Calculated properties

| Crystal | System | Theory | Remark | Result |
|---|---|---|---|---|
| α-cristobalite SiO2(101) slab with single (Q3) silanols at a coverage of 4.9 nm⁻² | surface O atom (bonded to H and Si, and to Ga of the adsorbate; 0.1 Å below the adsorbate-free surface's top heavy atom) beside the adsorbed product of the step O-GaMe2* + H2O → O-GaMe(OH)* + CH4 (earlier: GaMe3 binds at O-H and loses Me as CH4), coverage 0.61 per nm² | r2SCAN ΔSCF on r2SCAN+rVV10 geometries | its lab check passed, but had no case like this; the product may have lower forms | EB(O 1s) (adsorbate-free surface E_vac = 0, calibrated to one experimental line) 539.55 eV; XPS chemical shift of O 1s from the substrate component 1.58 eV; O 1s core-level shift excluding final-state screening, relative to the same line of the substrate 1.40 eV; O 1s XPS shift due to final-state effects, measured from the substrate's own peak 0.18 eV |
| non-crystalline Al2O3 carrying 7.2 fluorine atoms per nm² of surface | surface O atom (bonded to 3 Al; 3.7 Å below the adsorbate-free surface's top heavy atom) beside reacted GaMe3 (split into C2H6Ga (on F) and CH3 (on Al)), coverage 0.90 per nm² | HSE06 ΔSCF on r2SCAN+rVV10 geometries | its lab check passed, but had no case like this; one small patch, and a learned potential made the glass; the surface is metastable, as it has a lower form; other products may be lower | EB(O 1s) (adsorbate-free surface E_vac = 0, calibrated to one experimental line) 537.42 eV; XPS chemical shift of O 1s from the substrate component -0.29 eV |
| OH-terminated m-HfO2(-111) (terminal OH: 2.3 nm⁻², bridging OH: 2.3 nm⁻²) | O atom (in C2F3O2; bonded to C, and to Hf of the surface; one of 2 alike) of reacted CF3COOH (split into C2F3O2 (on Hf) and H (on O)), coverage 0.76 per nm² | r2SCAN ΔSCF on r2SCAN+rVV10 geometries | its lab check passed, but had no case like this; other products may be lower | EB(O 1s) (adsorbate-free surface E_vac = 0, calibrated to one experimental line) 537.70 eV; XPS chemical shift of O 1s from the substrate component 2.49 eV; O 1s core-level shift excluding final-state screening, relative to the same line of the substrate 1.37 eV; O 1s XPS shift due to final-state effects, measured from the substrate's own peak 1.12 eV |